Computed values

decomposition of adsorbed CNC(CH3)(O)NC to adsorbed CH3C(O)NC and adsorbed CN on the Rh(111) surface was studied in harmonic transition-state theory on RPBE//rev-vdW-DF2, where its log10 of the forward rate constant in s⁻¹ (200 °C) equals 12.9, its log10 of the forward rate constant in s⁻¹ (300 °C) equals 13.0, its log10 of the forward rate constant in s⁻¹ (400 °C) equals 13.0 and its log10 of the backward rate constant in s⁻¹ (300 °C, per site at unit coverages) equals 3.1.

the reaction SiHF(a) → SiH(a) + F(a) on RhSi(011) in the MnP structure with Si termination (axes b < a < c) was studied in harmonic transition-state theory on RPBE//rev-vdW-DF2, where its log10 of the forward rate constant in s⁻¹ (200 °C) equals 7.2, its log10 of the forward rate constant in s⁻¹ (300 °C) equals 8.1, its log10 of the forward rate constant in s⁻¹ (400 °C) equals 8.8 and its log10 of the backward rate constant in s⁻¹ (300 °C, per site at unit coverages) equals 6.5.

Within harmonic transition-state theory on r2SCAN+rVV10//rev-vdW-DF2, the reaction Mo(C6H6)2* → Mo(cyclo[CCHCHCHCHCH])(C6H6)* + H* on Mo/N-terminated β-Mo2N(001) (remark: the same calculation in rev-vdW-DF2 missed its lab check on barriers) is found to have a log10 of the forward rate constant in s⁻¹ (200 °C) of 11.1, a log10 of the forward rate constant in s⁻¹ (300 °C) of 11.5, a log10 of the forward rate constant in s⁻¹ (400 °C) of 11.7, a log10 of the backward rate constant in s⁻¹ (300 °C, per site at unit coverages) of -18.3 and a log10 of the reaction probability per collision from the gas (300 °C) of 0.0.

decomposition of adsorbed SiClCH3 to adsorbed CH3 and adsorbed SiCl on the Ir(111) surface was studied in harmonic transition-state theory on optB88-vdW//rev-vdW-DF2 (remark: the same calculation in rev-vdW-DF2 missed its lab check on barriers), where its log10 of the forward rate constant in s⁻¹ (200 °C) equals 5.3, its log10 of the forward rate constant in s⁻¹ (300 °C) equals 6.6, its log10 of the forward rate constant in s⁻¹ (400 °C) equals 7.4 and its log10 of the backward rate constant in s⁻¹ (300 °C, per site at unit coverages) equals 5.9.

Within harmonic transition-state theory on rev-vdW-DF2, B–N bond cleavage in adsorbed BN, leaving B* and N*, on CoAl(110) with mixed Al/Co termination (remark: this method missed its lab check on barriers) is found to have a log10 of the forward rate constant in s⁻¹ (200 °C) of -2.5, a log10 of the forward rate constant in s⁻¹ (300 °C) of 0.2, a log10 of the forward rate constant in s⁻¹ (400 °C) of 2.1 and a log10 of the backward rate constant in s⁻¹ (300 °C, per site at unit coverages) of 1.4.

Within harmonic transition-state theory on r2SCAN+rVV10//rev-vdW-DF2, the surface reaction Si$_2$H$_6$(ads) + F(ads) → SiH$_3$SiH$_2$(ads) + HF(ads) on Si-terminated C49 TiSi$_2$(021) (a < c < b setting) (remark: the same calculation in rev-vdW-DF2 missed its lab check on barriers; a lower path, on which other bonds change too, may exist) is found to have a log10 of the forward rate constant in s⁻¹ (200 °C, per site at unit coverages) of -1.4, a log10 of the forward rate constant in s⁻¹ (300 °C, per site at unit coverages) of 1.2, a log10 of the forward rate constant in s⁻¹ (400 °C, per site at unit coverages) of 2.9 and a log10 of the backward rate constant in s⁻¹ (300 °C, per site at unit coverages) of 4.5.

Within harmonic transition-state theory on r2SCAN+rVV10//rev-vdW-DF2, the reaction acac* → CH3CCHC(CH3)O* + O* on Al-terminated θ-CuAl2(001) (acac: acetylacetonate) (remark: the same calculation in rev-vdW-DF2 missed its lab check on barriers; the surface itself rearranges) is found to have a log10 of the forward rate constant in s⁻¹ (200 °C) of 12.1, a log10 of the forward rate constant in s⁻¹ (300 °C) of 12.3 and a log10 of the forward rate constant in s⁻¹ (400 °C) of 12.5.

Within harmonic transition-state theory on r2SCAN+rVV10//rev-vdW-DF2, SiCl$_2$F(ads) → SiClF(ads) + Cl(ads) on Si-terminated TaSi$_2$(10$\bar{1}$2) (remark: the same calculation in rev-vdW-DF2 missed its lab check on barriers) is found to have a log10 of the forward rate constant in s⁻¹ (200 °C) of 10.6, a log10 of the forward rate constant in s⁻¹ (300 °C) of 10.9, a log10 of the forward rate constant in s⁻¹ (400 °C) of 11.2 and a log10 of the backward rate constant in s⁻¹ (300 °C, per site at unit coverages) of 8.8.

Within harmonic transition-state theory on RPBE//rev-vdW-DF2, the elementary step CH$_3$NCH$_2$CH* → CH$_3$N* + CH$_2$CH* on NiSi(111) with mixed Ni/Si termination is found to have a log10 of the forward rate constant in s⁻¹ (200 °C) of -1.6, a log10 of the forward rate constant in s⁻¹ (300 °C) of 1.0, a log10 of the forward rate constant in s⁻¹ (400 °C) of 2.8 and a log10 of the backward rate constant in s⁻¹ (300 °C, per site at unit coverages) of -4.0.

Within harmonic transition-state theory on optB88-vdW//rev-vdW-DF2, the CH$_3$CH(CH$_3$)NCHCNC(CH$_2$)CH$_3$* + O* → CH$_3$CH(CH$_3$)NCHCNC(CH$_2$)CH$_2$* + OH* step on the (111) surface of Ni (remark: the same calculation in rev-vdW-DF2 missed its lab check on barriers; the barrier may be too low, as DFT didn't follow the whole path) is found to have a log10 of the forward rate constant in s⁻¹ (200 °C, per site at unit coverages) of 0.8, a log10 of the forward rate constant in s⁻¹ (300 °C, per site at unit coverages) of 2.8, a log10 of the forward rate constant in s⁻¹ (400 °C, per site at unit coverages) of 4.3 and a log10 of the backward rate constant in s⁻¹ (300 °C, per site at unit coverages) of 3.5.

CNH$_2$(ads) → CNH(ads) + H(ads) on TiSi(210) (Si termination, b < c < a setting) was studied in harmonic transition-state theory on RPBE//rev-vdW-DF2, where its log10 of the forward rate constant in s⁻¹ (200 °C) equals 3.4, its log10 of the forward rate constant in s⁻¹ (300 °C) equals 5.2, its log10 of the forward rate constant in s⁻¹ (400 °C) equals 6.4 and its log10 of the backward rate constant in s⁻¹ (300 °C, per site at unit coverages) equals 7.8.

the reaction Al(Me-amd)* → Al* + Me-amd* on Al-terminated RuAl(100) (Me-amd: N,N'-dimethylacetamidinate) was studied in harmonic transition-state theory on r2SCAN+rVV10//rev-vdW-DF2 (remark: the same calculation in rev-vdW-DF2 missed its lab check on barriers), where its log10 of the forward rate constant in s⁻¹ (200 °C) equals 12.0, its log10 of the forward rate constant in s⁻¹ (300 °C) equals 12.3, its log10 of the forward rate constant in s⁻¹ (400 °C) equals 12.6 and its log10 of the backward rate constant in s⁻¹ (300 °C, per site at unit coverages) equals 9.2.

N$_2$H$_4$(ad) → NH$_2$NH(ad) + H(ad) on Cp/Ru(0001) (Cp precoverage 1.3 × 10¹⁴ cm⁻²) (lateral cell area: 1.59 nm²) was studied in harmonic transition-state theory on rev-vdW-DF2 (remark: this method missed its lab check on clean surfaces' barriers), where its log10 of the forward rate constant in s⁻¹ (200 °C) equals 5.7, its log10 of the forward rate constant in s⁻¹ (300 °C) equals 7.0, its log10 of the forward rate constant in s⁻¹ (400 °C) equals 7.9 and its log10 of the backward rate constant in s⁻¹ (300 °C, per site at unit coverages) equals -0.4.

Within harmonic transition-state theory on rev-vdW-DF2, the loss of one Cl atom from adsorbed MoO$_2$Cl$_2$ to the Mo(110) surface, leaving MoO$_2$Cl* and Cl*, at a chlorine precoverage of 5.3 atoms per nm² (lateral cell area: 1.12 nm²) (remark: this method missed its lab check on clean surfaces' barriers; the layer rearranges into a higher form than its reference, and a lower one may exist; an adsorbed state may be short-lived; it may split as it lands; may be too fast, as any rise to the separated fragments isn't counted) is found to have a log10 of the forward rate constant in s⁻¹ (200 °C) of 10.8, a log10 of the forward rate constant in s⁻¹ (300 °C) of 11.1 and a log10 of the forward rate constant in s⁻¹ (400 °C) of 11.4.

Within harmonic transition-state theory on optB88-vdW//rev-vdW-DF2, the reaction SiCl2F2* → SiClF2* + Cl* on Si-terminated NbSi2(10-12) (remark: the same calculation in rev-vdW-DF2 missed its lab check on barriers) is found to have a log10 of the forward rate constant in s⁻¹ (200 °C) of 7.4, a log10 of the forward rate constant in s⁻¹ (300 °C) of 8.2, a log10 of the forward rate constant in s⁻¹ (400 °C) of 8.8, a log10 of the backward rate constant in s⁻¹ (300 °C, per site at unit coverages) of 0.4 and a log10 of the reaction probability per collision from the gas (300 °C) of -4.5.

Within harmonic transition-state theory on RPBE//rev-vdW-DF2, O loss from MoOCl* to give MoCl* and O* on the Si-terminated (10$\bar{1}$1) facet of hexagonal-phase MoSi$_2$ is found to have a log10 of the forward rate constant in s⁻¹ (200 °C) of 12.4, a log10 of the forward rate constant in s⁻¹ (300 °C) of 12.6, a log10 of the forward rate constant in s⁻¹ (400 °C) of 12.7 and a log10 of the backward rate constant in s⁻¹ (300 °C, per site at unit coverages) of 8.2.